Task: estimate the MS2 result for Th3N4 [R-3m, No. 166].
Answer: lattice constant a 3.856 Å and lattice constant c 27.057 Å
As measured, it has a = 3.875, c = 27.39 Å.